Calculated properties

compound, symmetry, system, functional, remark, result
VTi₂Si₃, Amm2, "neutral Si-on-Ti antisite (site 1 of 2), 36-atom supercell", LDA, -, density of states within about 0.4 eV of the Fermi energy 0.655 states/eV per atom
Ga₃AgAu₄La₂, C222, "Ga-site Si (4-fold site), substituted fraction x = 1/9", GGA-PBEsol, -, density of states within about 0.4 eV of the Fermi energy 0.539 states/eV per atom
NiPdCo, P3m1, "Pd-site Au (site 1 of 4), with 25% gold", GGA-PBEsol, -, density of states within about 0.4 eV of the Fermi energy 1.193 states/eV per atom; spin polarization around the Fermi energy -60.80 %; maximum atom-resolved spin moment 1.830 Bohr magnetons
Cd₁₅YSe₁₆, Im3̄m, -, GGA-PBEsol, -, density of states within about 0.4 eV of the Fermi energy 0.068 states/eV per atom
CaZnSi, P63/mmc, -, r²SCAN, -, density of states within about 0.4 eV of the Fermi energy 0.238 states/eV per atom
AlPu₃, P4mm, "neutral missing Pu atom (4-fold site), 32-atom supercell", GGA-PBEsol, -, density of states within about 0.4 eV of the Fermi energy 2.467 states/eV per atom; spin polarization around the Fermi energy 2.97 %; total spin moment per cell 6.269 Bohr magnetons; maximum atom-resolved spin moment 4.317 Bohr magnetons
SrNbIr, P4/nmm, "Hf substituting for Nb, 1 in 8", OFR2, -, density of states within about 0.4 eV of the Fermi energy 0.818 states/eV per atom
YNiSn, P31m, "neutral Sn-on-Ni antisite (next to 6 Sn and 3 Y), 27-atom cell", r²SCAN, -, density of states within about 0.4 eV of the Fermi energy 0.379 states/eV per atom
Hf5TaC2, P3m1, "neutral C vacancy (next to 6 Hf), 32-atom cell", HISS, -, density of states within about 0.4 eV of the Fermi energy 0.567 states/eV per atom
Fe3O4, Amm2, "Ni substituting for Fe (site 1 of 2), 1 in 18", GGA-PBEsol, doubtful: it relaxed to a cell whose proportions differ from the given one's by over 8%, density of states within about 0.4 eV of the Fermi energy 0.566 states/eV per atom; spin polarization around the Fermi energy 0.61 %; total spin moment per cell 2.114 Bohr magnetons; maximum atom-resolved spin moment 3.532 Bohr magnetons
Zn₂Ag₄YSr₉, Cm, distant dopant pair, vdW-DF-cx, -, density of states within about 0.4 eV of the Fermi energy 0.885 states/eV per atom
Al₅CoTa, P4/mmm, "Co-site Cu, substituted fraction x = 1/4", r²SCAN, -, density of states within about 0.4 eV of the Fermi energy 0.440 states/eV per atom
A15 IrCr₃, -, "Ir-site Sn, with 25% tin", r²SCAN, -, density of states within about 0.4 eV of the Fermi energy 1.111 states/eV per atom
V6AlSn, Pm-3, "neutral Sn vacancy, 32-atom cell", LDA, "doubtful: the average over energy may be far from the value at the Fermi level itself, and can even change the other way", density of states within about 0.4 eV of the Fermi energy 1.554 states/eV per atom
Ag₂Au₇, P3̄1m, "neutral missing Au atom (next to 2 Ag and 10 Au), 27-atom supercell", WC, doubtful, density of states within about 0.4 eV of the Fermi energy 0.328 states/eV per atom
LaRhGa, P4/nmm, -, GGA-PBEsol, -, density of states within about 0.4 eV of the Fermi energy 0.701 states/eV per atom